Relaxed structures from a DFT study of interstitial O in BiSbTe3 (P2/m)

They can include metastable forms and reference structures, such as a clean host or a free molecule. Learned potentials proposed many of the starting structures, and made any amorphous part.

A periodic cell (Bi20OSb20Te60, charge -2), relaxed in r2SCAN+rVV10 with forces of up to 0.11 eV/Å left:
101
Lattice="10.0357 4.3389 -10.3972 -2.5098 13.0166 10.3928 12.5419 4.3389 10.384" pbc="T T T"
Te 7.593 4.331 -6.729
Te 11.21 6.512 -6.68
Te 9.993 4.41 -3.726
Te 6.347 6.511 -3.747
Te 13.843 6.545 -3.717
Te 9.98 8.709 -3.676
Bi 5.03 4.327 -2.026
Sb 8.756 6.455 -1.963
Sb 16.289 6.542 -2.002
Bi 12.552 8.722 -2.041
Sb 8.796 10.842 -1.978
Te 3.786 2.147 -0.034
Te 7.532 4.306 -0.031
Te 3.767 6.504 -0.016
Te 11.3 6.543 -0.02
Te 7.532 8.686 -0.009
Te 15.06 8.687 -0.017
Te 18.824 10.806 -0.033
Te 11.312 10.884 0.008
Te 7.535 13.027 -0.003
Bi 9.946 17.353 1.949
Bi 2.553 4.315 2.017
Bi 10.049 4.399 2.001
Sb 6.274 6.442 2.005
Sb 13.822 6.532 1.963
Bi 2.496 8.669 2.026
Bi 10.027 8.712 2.018
Bi 17.546 8.661 1.998
Sb 6.296 10.838 1.966
Sb 13.815 10.922 2.006
Sb 21.34 10.851 1.956
Bi 17.583 12.953 1.969
Bi 10.092 13.06 2.028
Sb 6.263 15.163 1.963
Sb 14.036 15.566 2.354
Te 20.15 12.991 3.649
Te 5.08 4.357 3.707
Te 1.189 6.487 3.715
Te 8.719 6.536 3.732
Te 16.233 6.492 3.731
Te 5.095 8.661 3.656
Te 12.622 8.679 3.657
Te 16.256 10.811 3.736
Te 8.713 10.869 3.727
Te 5.074 12.999 3.662
Te 12.611 12.992 3.713
Te 8.68 15.193 3.721
Te 16.448 14.954 3.937
Te 12.27 17.356 3.914
Te 11.347 6.533 6.625
Te 3.839 6.553 6.647
Te 3.834 10.843 6.58
Te 7.489 13.04 6.644
Te 3.823 15.225 6.575
Te 7.418 4.366 6.691
Te -0.04 8.706 6.727
Te 7.478 8.651 6.663
Te 14.98 8.682 6.707
Te 11.336 10.848 6.653
Te 14.979 13.008 6.711
Te 11.326 15.168 6.667
Te 18.932 15.19 6.652
Te 14.98 17.364 6.669
Bi 10.037 4.336 8.261
Sb 6.254 10.885 8.347
Bi 2.534 13.028 8.294
Bi 17.588 17.374 8.34
Sb 13.821 6.5 8.43
Sb 6.252 6.594 8.426
Bi 2.54 8.702 8.361
Bi 10.023 8.689 8.37
Sb 13.767 10.833 8.4
Sb -1.189 10.853 8.45
Bi 10.013 13.003 8.391
Bi 17.583 13.016 8.354
Sb 6.24 15.171 8.35
Sb 13.788 15.209 8.385
Bi 10.001 17.341 8.383
Te 5.053 13.028 10.1
Te 12.501 4.333 10.356
Te 5.027 8.733 10.383
Te 12.546 8.668 10.379
Te 1.291 10.89 10.38
Te 8.735 10.863 10.41
Te 12.535 13.018 10.38
Te 8.731 15.164 10.395
Te 16.308 15.19 10.367
Te 12.543 17.359 10.368
Te 16.302 19.515 10.36
Sb 11.281 10.858 12.353
Sb 11.259 15.169 12.363
Bi 15.028 17.343 12.383
Bi 7.301 13.021 12.631
Sb 3.988 14.827 12.75
O 5.004 13.021 13.155
Te 10.1 13.004 14.048
Te 10.108 17.366 14.049
Te 13.708 15.175 14.112
Te 6.397 15.396 14.35
Te 8.899 15.175 17.025
Te 12.443 17.363 17.073

A periodic cell (Bi10OSb10Te30, charge -2), relaxed in r2SCAN+rVV10 with forces of up to 0.14 eV/Å left:
51
Lattice="-7.5259 8.6777 0.0044 5.0161 4.3389 10.3884 2.5098 8.6777 -10.3928" pbc="T T T"
Sb 1.311 10.772 -8.52
Bi -2.503 13.047 -8.339
Te 0.141 8.682 -6.754
Te 3.63 10.824 -6.688
Te 0.09 12.93 -6.736
Te -3.841 15.166 -6.618
Te -1.617 19.484 -3.924
Te -1.168 6.547 -3.666
Te -1.178 10.814 -3.727
Te -1.264 15.091 -3.691
Te 2.365 8.648 -3.619
Te 2.366 12.972 -3.611
Te -5.135 13.091 -3.591
Bi -2.521 12.941 -2.006
Bi 5.027 13.028 -2.004
Bi -2.534 17.291 -1.992
Bi -2.537 8.705 -1.925
Sb 1.193 10.808 -1.9
Sb 1.158 6.581 -1.832
Sb -6.193 10.928 -1.826
Sb 1.169 15.022 -1.846
Te -0.058 4.381 0.042
Te -3.821 6.519 -0.004
Te 3.778 10.825 -0.007
Te -3.739 15.146 0.023
Te 3.738 15.185 -0.042
Te 0.023 17.391 -0.033
Te -0.06 8.739 0.121
Te -3.736 10.834 0.096
Te -0.051 12.888 0.093
Sb -1.344 6.466 1.923
Sb 6.331 10.846 1.936
Sb -1.197 15.263 1.897
Bi 2.525 8.641 1.995
Bi -5.022 8.657 1.996
Bi 2.548 13.018 1.982
Bi 2.475 4.356 2.059
Sb -1.214 10.87 3.293
Te 5.162 8.669 3.64
Te 1.171 6.498 3.707
Te 1.248 15.191 3.712
Te -2.62 13.398 3.843
Te -2.614 8.32 3.873
Te 1.699 10.838 3.871
O -0.965 10.98 5.267
Te -0.018 8.214 6.604
Te 3.825 6.55 6.729
Te 0.026 13.426 6.693
Sb -1.306 10.77 7.216
Bi 2.472 8.663 8.351
Te -2.47 12.956 10.347

A periodic cell (Bi10OSb10Te30), relaxed in r2SCAN+rVV10 with forces of up to 0.18 eV/Å left:
51
Lattice="-7.5259 8.6777 0.0044 5.0161 4.3389 10.3884 2.5098 8.6777 -10.3928" pbc="T T T"
Sb 1.263 10.882 -8.45
Bi -2.506 13 -8.382
Te 0.088 8.668 -6.794
Te 0.07 12.889 -6.732
Te 3.68 10.868 -6.643
Te -3.952 15.077 -6.621
Te -1.203 6.505 -3.842
Te -1.267 10.817 -3.816
Te -5.126 12.97 -3.762
Te 2.448 13.08 -3.773
Te -1.245 15.195 -3.846
Te 2.421 8.701 -3.747
Sb 1.244 6.487 -2.065
Bi -2.515 8.623 -2.106
Sb 1.223 10.835 -2.082
Bi 5.031 13.014 -2.079
Sb 1.31 15.222 -2.099
Bi -2.505 17.387 -2.071
Sb -6.346 10.851 -2.006
Bi -2.628 12.848 -2.016
Te 0.073 8.66 -0.184
Te -3.774 10.84 -0.061
Te 3.731 10.86 -0.083
Te 0.057 13.11 -0.145
Te -3.765 15.165 -0.067
Te 3.756 15.225 -0.071
Te -0.012 17.344 -0.054
Te -0.022 4.418 -0.025
Te -3.772 6.549 0.017
Te -7.478 8.666 0.003
Sb -1.109 10.818 1.805
Sb 6.221 10.804 1.9
Sb -1.231 15.155 1.914
Bi 2.481 4.352 1.98
Bi 2.504 8.667 1.951
Bi 2.491 13.057 1.972
Sb -1.363 6.807 2.222
Bi -5.131 8.565 2.236
O -1.701 8.996 2.556
Te 5.091 8.637 3.615
Te -2.391 12.901 3.58
Te 1.224 6.556 3.742
Te 1.238 10.851 3.662
Te 1.186 15.165 3.717
Te -2.804 8.211 4.338
Te 3.792 6.541 6.601
Te -0.03 8.77 6.633
Te -3.716 10.889 6.604
Te -0.125 13.041 6.675
Bi 2.529 8.721 8.336
Sb -1.227 10.859 8.38

A periodic cell (Bi10OSb10Te30), relaxed in r2SCAN+rVV10 with forces of up to 0.21 eV/Å left:
51
Lattice="-7.5259 8.6777 0.0044 5.0161 4.3389 10.3884 2.5098 8.6777 -10.3928" pbc="T T T"
Te -4.984 17.328 -10.36
Bi -2.552 12.941 -8.392
Sb 1.261 10.884 -8.283
Te 0.117 8.663 -6.663
Te 0.061 13.023 -6.689
Te -3.797 15.074 -6.638
O -2.955 18.324 -6.568
Te 3.539 11.245 -6.283
Te -1.204 6.485 -3.763
Te 2.425 8.688 -3.705
Te -1.199 10.826 -3.735
Te -5.092 12.986 -3.663
Te -1.196 15.159 -3.726
Te 2.411 13.084 -3.608
Bi -2.512 17.317 -2.056
Sb 1.236 6.45 -1.987
Bi -2.501 8.639 -2.01
Sb -6.266 10.801 -1.953
Sb 1.254 10.808 -1.974
Bi -2.489 12.96 -1.991
Bi 5.086 12.983 -2.014
Sb 1.251 15.211 -1.938
Te 0.042 4.301 -0.029
Te -3.724 6.412 -0.032
Te 0.02 8.655 0
Te -3.766 10.804 0.042
Te 3.78 10.831 -0.003
Te 0.004 12.989 0.045
Te -3.756 15.177 0.014
Te 3.797 15.159 0.009
Te -0.025 17.362 0.034
Sb -1.179 6.496 1.997
Bi -4.93 8.494 2.041
Bi 2.541 8.701 2.023
Sb -1.218 10.826 1.974
Sb 6.315 10.828 2
Bi 2.52 12.996 2.043
Sb -1.243 15.169 2.011
Bi 2.505 4.373 2.071
Te -2.343 8.57 3.666
Te 5.115 8.653 3.707
Te -2.407 12.961 3.699
Te 1.242 6.533 3.783
Te 1.225 10.83 3.766
Te 1.208 15.141 3.777
Te 3.854 6.455 6.617
Te -3.714 10.829 6.625
Te -0.091 8.648 6.734
Te -0.077 12.986 6.714
Bi 2.55 8.612 8.327
Sb -1.271 10.844 8.44

A periodic cell (Bi10OSb10Te30), relaxed in r2SCAN+rVV10 with forces of up to 0.13 eV/Å left:
51
Lattice="-7.5259 8.6777 0.0044 5.0161 4.3389 10.3884 2.5098 8.6777 -10.3928" pbc="T T T"
Sb 1.412 10.636 -8.53
Bi -2.478 13.022 -8.307
O 3.283 10.08 -7.706
Te 0.132 12.947 -6.765
Te 0.117 8.645 -6.7
Te -3.789 15.195 -6.61
Te 3.555 11.371 -6.069
Te -1.191 6.549 -3.737
Te 2.425 8.681 -3.667
Te -1.186 10.862 -3.742
Te -5.105 13.03 -3.656
Te 2.454 13.099 -3.667
Te -1.199 15.191 -3.743
Bi 5.021 12.994 -2.07
Sb 1.23 6.483 -1.956
Bi -2.508 8.719 -1.985
Sb -6.263 10.828 -1.961
Sb 1.257 10.823 -1.971
Bi -2.492 13.02 -2.01
Bi -2.497 17.321 -2.023
Sb 1.238 15.292 -1.88
Te 0.017 21.573 -0.092
Te 0.044 4.333 0.039
Te -3.748 6.511 0.025
Te 3.782 6.52 0.048
Te 0.022 8.717 -0.001
Te -3.786 10.891 0.048
Te 3.791 10.883 -0.001
Te 0.012 13.047 0.019
Te 3.771 15.195 -0.038
Te 0.048 17.376 -0.036
Bi -5.103 8.597 1.879
Sb -1.28 6.496 2.019
Bi 2.508 8.746 2.027
Sb -1.268 10.849 2.006
Bi 2.497 13.036 2.025
Sb -1.216 15.207 1.989
Sb 6.271 10.821 2.092
Bi 2.451 4.43 2.285
Te -2.452 8.679 3.664
Te 5.104 8.664 3.733
Te -2.366 13.055 3.711
Te 1.217 6.661 3.826
Te 1.218 10.887 3.766
Te 1.246 15.194 3.779
Te 3.833 6.517 6.621
Te -3.691 10.835 6.589
Te -0.047 8.658 6.697
Te -0.058 13.056 6.698
Bi 2.585 8.652 8.338
Sb -1.261 10.802 8.312

A periodic cell (Bi10OSb10Te30), relaxed in HSE06 with forces of up to 0.20 eV/Å left:
51
Lattice="-7.5259 8.6777 0.0044 5.0161 4.3389 10.3884 2.5098 8.6777 -10.3928" pbc="T T T"
Sb 1.225 10.875 -8.395
Bi -2.531 13.034 -8.341
Te 0.028 8.631 -6.702
Te 0.084 13.014 -6.735
Te -3.835 15.219 -6.636
Te 2.684 9.204 -3.924
Te -1.342 6.379 -3.742
Te -1.185 10.847 -3.741
Te -5.137 12.906 -3.717
Te 2.415 13.117 -3.664
Te -1.214 15.198 -3.722
O 1.518 7.731 -3.463
Sb 1.11 6.331 -2.092
Bi -2.477 8.645 -2.037
Sb -6.297 10.777 -2.007
Sb 1.28 10.992 -2.02
Bi -2.526 12.989 -2.043
Bi 5.036 13.025 -2.008
Bi -2.431 17.41 -2.03
Sb 1.187 15.22 -1.94
Te 3.74 6.54 -0.094
Te -3.773 6.503 0
Te -0.002 8.647 -0.034
Te -3.775 10.821 -0.039
Te 3.751 10.865 0.002
Te -0.034 13.027 -0.008
Te 7.489 13.001 0.018
Te -0.008 17.378 0.019
Te -0.09 4.235 0.056
Te 3.718 15.159 0.053
Bi 2.539 4.4 1.929
Sb -1.226 6.531 1.935
Bi -5.032 8.695 2.022
Bi 2.495 8.694 1.986
Sb -1.245 10.817 1.958
Sb 6.246 10.886 2.042
Bi 2.471 13.012 2.03
Sb -1.273 15.198 1.994
Te -2.421 8.659 3.638
Te -2.426 12.985 3.622
Te 1.241 2.255 3.652
Te 1.213 6.503 3.672
Te 5.077 8.644 3.668
Te 1.161 10.808 3.712
Te 1.163 15.18 3.73
Te 3.788 6.493 6.654
Te -0.144 8.682 6.746
Te -3.701 10.898 6.65
Te -0.104 12.999 6.726
Bi 2.45 8.61 8.379
Sb -1.271 10.844 8.435

A periodic cell (Bi10OSb10Te30, charge -1, net moment 1 μB), relaxed in HSE06 with forces of up to 0.36 eV/Å left:
51
Lattice="-7.5259 8.6777 0.0044 5.0161 4.3389 10.3884 2.5098 8.6777 -10.3928" pbc="T T T"
Sb 1.23 10.89 -8.448
Bi -2.498 13.022 -8.397
Te 0.085 8.676 -6.823
Te 0.068 12.907 -6.772
Te 3.641 10.88 -6.673
Te -3.945 15.107 -6.672
Te -1.198 6.515 -3.791
Te -1.24 10.817 -3.779
Te -1.288 15.144 -3.823
Te 2.419 8.678 -3.718
Te -5.115 12.938 -3.713
Te 2.445 13.069 -3.738
Bi -2.515 8.643 -2.086
Sb 1.239 10.811 -2.075
Sb 1.273 15.179 -2.104
Bi -2.494 17.352 -2.059
Sb 1.236 6.471 -2.044
Sb -6.331 10.878 -1.964
Bi -2.578 12.882 -2.018
Bi 5.06 13.003 -2.044
Te 0.086 8.647 -0.193
Te 0.072 13.128 -0.179
Te 3.729 10.848 -0.091
Te -3.777 15.156 -0.055
Te 3.73 15.239 -0.086
Te -0.02 4.392 -0.045
Te -3.788 6.539 -0.001
Te -3.794 10.811 0.015
Te -0.028 17.324 -0.038
Te 0.011 21.641 -0.002
Sb -1.11 10.83 1.779
Bi 2.535 8.678 1.946
Sb 6.26 10.837 1.883
Bi 2.49 13.048 1.941
Sb -1.241 15.158 1.92
Bi 2.48 4.341 1.966
Sb -1.324 6.889 2.205
Bi -5.085 8.647 2.205
O -1.667 9.033 2.54
Te 5.093 8.619 3.592
Te 1.247 10.87 3.622
Te -2.405 12.874 3.565
Te 1.202 6.578 3.705
Te 1.175 15.158 3.668
Te -2.842 8.227 4.297
Te -0.051 8.776 6.646
Te -3.717 10.868 6.645
Te 3.818 6.529 6.652
Te -0.125 13.03 6.723
Bi 2.501 8.71 8.336
Sb -1.22 10.848 8.394

A periodic cell (Bi10OSb10Te30, charge -2), relaxed in HSE06 with forces of up to 0.12 eV/Å left:
51
Lattice="-7.5259 8.6777 0.0044 5.0161 4.3389 10.3884 2.5098 8.6777 -10.3928" pbc="T T T"
Sb 1.21 10.814 -8.451
Bi -2.514 13.115 -8.401
Te 0.051 8.662 -6.773
Te 0.084 12.988 -6.779
Te -3.808 15.234 -6.692
Te 3.451 10.849 -6.577
Te -1.177 10.846 -3.764
Te -1.216 15.204 -3.758
Te -1.142 6.439 -3.735
Te -5.119 13.008 -3.721
Te 2.397 8.668 -3.638
Te 2.418 13.02 -3.63
Bi -2.488 8.645 -2.085
Sb -6.246 10.83 -2.094
Bi -2.533 13.01 -2.085
Sb 1.231 10.844 -1.965
Bi 5.08 13.021 -1.971
Sb 1.213 15.11 -1.955
Bi -2.531 17.298 -1.999
Sb 1.203 6.512 -1.932
Te -3.79 10.82 -0.279
Te -0.027 13.021 -0.059
Te 0.033 17.433 -0.063
Te 0.089 4.242 -0.02
Te -3.746 6.573 -0.013
Te -0.003 8.64 -0.047
Te -7.479 8.704 0.01
Te 3.746 10.831 -0.016
Te -3.749 15.139 0.011
Te 3.706 15.19 -0.033
Sb -1.137 6.406 1.926
Sb -1.209 15.314 1.946
Bi 2.463 8.698 2.036
Sb 6.348 10.933 1.955
Bi 2.403 12.967 2.004
Bi 2.646 4.12 2.215
Bi -4.832 8.959 2.218
Sb -1.734 10.863 2.31
O -3.707 10.869 2.843
Te 5.129 8.691 3.612
Te 1.217 6.474 3.708
Te 1.227 10.838 3.742
Te 1.23 15.227 3.671
Te -2.276 8.346 3.759
Te -2.321 13.355 3.771
Te 3.74 6.504 6.649
Te -0.051 13.004 6.644
Te -3.718 10.841 6.694
Te -0.042 8.707 6.754
Bi 2.527 8.672 8.433
Sb -1.231 10.819 8.359

A periodic cell (Bi10OSb10Te30), relaxed in DD-RSH-CAM with forces of up to 0.20 eV/Å left:
51
Lattice="-7.5259 8.6777 0.0044 5.0161 4.3389 10.3884 2.5098 8.6777 -10.3928" pbc="T T T"
Sb 1.226 10.868 -8.388
Bi -2.531 13.034 -8.331
Te 0.032 8.636 -6.682
Te 0.086 13.013 -6.711
Te -3.828 15.218 -6.604
Te 2.666 9.189 -3.949
Te -1.339 6.384 -3.771
Te -1.191 10.85 -3.771
Te -1.221 15.197 -3.753
Te -5.139 12.917 -3.743
Te 2.413 13.121 -3.69
O 1.522 7.726 -3.453
Sb 1.115 6.338 -2.095
Bi -2.48 8.645 -2.051
Bi -2.528 12.991 -2.054
Bi -2.446 17.41 -2.051
Sb -6.299 10.783 -2.012
Sb 1.278 10.986 -2.027
Bi 5.031 13.026 -2.022
Sb 1.186 15.22 -1.946
Te 3.742 6.541 -0.089
Te -3.772 6.504 0.001
Te 0.001 8.649 -0.034
Te -3.775 10.821 -0.038
Te 3.751 10.864 0.001
Te -0.033 13.027 -0.008
Te 7.491 13.004 0.018
Te -0.014 17.378 0.018
Te -0.087 4.237 0.052
Te 3.72 15.162 0.052
Bi 2.544 4.401 1.94
Sb -1.226 6.526 1.94
Bi -5.03 8.693 2.034
Bi 2.497 8.695 1.999
Sb -1.244 10.814 1.962
Sb 6.249 10.882 2.047
Bi 2.47 13.011 2.041
Sb -1.269 15.195 2
Te -2.425 12.982 3.647
Te 1.247 2.254 3.687
Te 1.218 6.501 3.702
Te 5.081 8.643 3.694
Te -2.416 8.654 3.661
Te 1.167 10.81 3.743
Te 1.171 15.177 3.763
Te 3.783 6.494 6.624
Te -3.705 10.901 6.618
Te -0.146 8.685 6.723
Te -0.106 13.002 6.703
Bi 2.448 8.611 8.367
Sb -1.276 10.846 8.43

A periodic cell (Bi10OSb10Te30, charge -1, net moment 1 μB), relaxed in DD-RSH-CAM with forces of up to 0.28 eV/Å left:
51
Lattice="-7.5259 8.6777 0.0044 5.0161 4.3389 10.3884 2.5098 8.6777 -10.3928" pbc="T T T"
Sb 1.236 10.891 -8.447
Bi -2.5 13.023 -8.383
Te 0.088 8.674 -6.802
Te 0.074 12.912 -6.751
Te 3.649 10.88 -6.644
Te -3.944 15.1 -6.64
Te -1.292 15.154 -3.858
Te -1.201 6.515 -3.823
Te -1.242 10.823 -3.81
Te 2.444 13.072 -3.761
Te 2.416 8.681 -3.737
Te -5.113 12.942 -3.739
Sb 1.237 6.47 -2.053
Bi -2.516 8.644 -2.101
Sb 1.236 10.819 -2.079
Bi 5.055 13.005 -2.057
Sb 1.273 15.185 -2.106
Bi -2.499 17.357 -2.067
Sb -6.334 10.876 -1.971
Bi -2.581 12.877 -2.026
Te 0.085 8.644 -0.197
Te 0.069 13.122 -0.176
Te 3.73 10.85 -0.09
Te -3.775 15.156 -0.055
Te 3.733 15.237 -0.084
Te -0.022 4.393 -0.045
Te -3.784 6.542 0.001
Te -3.795 10.809 0.013
Te -0.025 17.323 -0.036
Te 0.013 21.645 0.002
Sb -1.115 10.81 1.79
Sb 6.26 10.832 1.89
Sb -1.243 15.15 1.929
Bi 2.48 4.343 1.981
Bi 2.535 8.676 1.956
Bi 2.491 13.048 1.954
Sb -1.326 6.897 2.205
Bi -5.079 8.646 2.214
O -1.664 9.028 2.54
Te 5.093 8.614 3.614
Te -2.405 12.863 3.592
Te 1.203 6.577 3.734
Te 1.243 10.862 3.65
Te 1.179 15.157 3.7
Te -2.821 8.242 4.316
Te 3.815 6.53 6.621
Te -0.056 8.775 6.624
Te -3.722 10.871 6.613
Te -0.129 13.034 6.698
Bi 2.503 8.711 8.323
Sb -1.224 10.85 8.388

A periodic cell (Bi10OSb10Te30, charge -2), relaxed in DD-RSH-CAM with forces of up to 0.15 eV/Å left:
51
Lattice="-7.5259 8.6777 0.0044 5.0161 4.3389 10.3884 2.5098 8.6777 -10.3928" pbc="T T T"
Sb 1.215 10.811 -8.447
Bi -2.51 13.116 -8.387
Te 0.05 8.657 -6.75
Te 0.091 12.986 -6.758
Te -3.801 15.237 -6.663
Te 3.462 10.846 -6.54
Te -1.147 6.437 -3.765
Te -1.182 10.849 -3.791
Te -1.22 15.206 -3.79
Te 2.392 8.67 -3.66
Te -5.123 13.015 -3.749
Te 2.419 13.023 -3.653
Bi -2.486 8.644 -2.095
Sb -6.25 10.832 -2.103
Bi -2.535 13.013 -2.096
Sb 1.23 10.847 -1.968
Bi 5.072 13.021 -1.981
Sb 1.212 15.118 -1.963
Bi -2.533 17.299 -2.01
Sb 1.204 6.51 -1.939
Te -3.792 10.822 -0.289
Te -0.029 13.023 -0.061
Te 0.03 17.429 -0.061
Te 0.088 4.242 -0.015
Te -3.746 6.574 -0.011
Te -0.003 8.641 -0.048
Te -7.473 8.704 0.011
Te 3.748 10.83 -0.015
Te -3.753 15.139 0.014
Te 3.709 15.189 -0.027
Sb -1.138 6.409 1.927
Sb -1.208 15.307 1.946
Bi 2.465 8.694 2.048
Sb 6.348 10.928 1.961
Bi 2.406 12.968 2.015
Bi 2.653 4.111 2.228
Bi -4.826 8.965 2.231
Sb -1.742 10.858 2.317
O -3.705 10.867 2.82
Te 5.133 8.687 3.633
Te 1.223 6.472 3.736
Te 1.234 15.226 3.698
Te -2.275 8.344 3.792
Te 1.222 10.837 3.769
Te -2.321 13.352 3.799
Te 3.732 6.505 6.621
Te -0.054 13.004 6.621
Te -0.04 8.709 6.732
Te -3.724 10.841 6.667
Bi 2.525 8.675 8.426
Sb -1.231 10.824 8.354
